Computed values

Formula; Symmetry; Theory; Enthalpy of mixing ΔH_mix from the C2/c end members SiSe₂ and SiS₂ [meV atom⁻¹]
ordered SiSe₁.₅S₀.₅; P1, #1; PET-MAD-S 1.6+D3(BJ) (machine-learned potential); 4.686